First-principles data

[rev-vdW-DF2] GeSbTe3 in P21/m, #11: calculated energy gap = 0.00 eV
[rVV10] C20H8I2Mn2O8S2 in P-1, #2: E_form = -0.42 eV/atom
[DFT (LDA)] Na2TeF6 in P-31m, #162, P-31m order with 33% unlike pairs: conduction-band effective mass = 2.97 m_e
[DFT (r2SCAN)] Ta2O5 in Pbam, #55: lattice constant a = 5.637 angstrom, b = 12.04 angstrom, lattice parameter c = 3.569 angstrom, volumetric mass density = 6.060 g/cm3, avg. NN distance rNN = 1.863 angstrom; vs expt.: Ta2O5 (orthorhombic): density = 8.02 g/cm³ (theoretical density)